V_O with 2 added H near the a-Al2O3/a-InGa3Zn2O8 interface, depth in a-InGa3Zn2O8 = 4.9 Å, relative to interface 1 | HSE06 (remark: one site in one model; shallow levels aren't counted; the passivant doesn't stay bonded at the defect; a nearby site is lower; a lower state of another sort isn't counted; includes a wider rearrangement of the stack) | stable charge with the Fermi level at the VBM of amorphous InGa3Zn2O8 4 e | stable charge with the Fermi level at the CBM of amorphous InGa3Zn2O8 2 e